First-principles data

Task: estimate the DFT-PBEsol result for the (111) surface of cuprite Cu2O (4.9 Å thick).
Answer: avg. NN distance rNN 1.823 Å, slab thickness between the outermost nuclei 3.936 Å and smallest interatomic separation 1.803 Å

Task: estimate the PBE+D3(BJ) result for a sheet of TiSn2S4Se2 (space group #8) (1L).
Answer: computed energy band gap 0.27 eV

Task: estimate the HSE06@PBE result for the (010) surface of Sn2Ge2SeTe3 (space group #8) (8.6 Å thick).
Answer: computed smallest direct gap 1.144 eV

Q: What does DFT-PBEsol give for the (110) surface of PdNi3 (space group Pmmm) (4.1 Å film)?
A: The net magnetization is 0.60 Bohr magnetons per atom.

Task: estimate the PET-OMAD-S (machine-learned potential) result for ordered PtGe0.5Si0.5 (space group #51).
Answer: atomic volume 15.1 Å3/atom

Task: estimate the DFT-PBEsol result for Pd substituting for Co in B20 CoSi (space group P213) (1 in 16).
Answer: substitutional energy 0.82 eV

Task: estimate the DFT-PBE result for a neutral I-on-Bi antisite defect in NaLaBiI (space group #123) (32-atom supercell, elemental reference states) (remark: doubtful).
Answer: formation enthalpy -0.37 eV

Task: estimate the WC result for La substituting for Zr in HfZr2TiO8 (space group Cmmm) (25% La).
Answer: computed largest spacing between adjacent energy levels near the Fermi level 2.478 eV and computed HOMO-LUMO gap 0.000 eV